Simulation summary

Crystal & Case & Theory & Remark & Mean energy of the third-lowest minority-spin Mn d level in the conduction band (above the valence band edge) [eV] & Bottom of the third-lowest minority-spin Mn d level in the conduction band (above the valence band edge) [eV] & Top of the third-lowest minority-spin Mn d level in the conduction band (above the valence band edge) [eV] & Filling of the third-lowest minority-spin Mn d level in the conduction band [%] & Share on Mn of the third-lowest minority-spin Mn d level in the conduction band [%] \\
\hline
SnO2 (P42/mnm) with Mn on 4.17% of the Sn sites (1.1×10²¹ cm⁻³) & periodic array of neutral dopants, at the undoped r2SCAN lattice, no spin-orbit coupling & LAK on r²SCAN geometries & not checked against measurements & 4.01 & 3.74 & 4.15 & 0.0 & 59 \\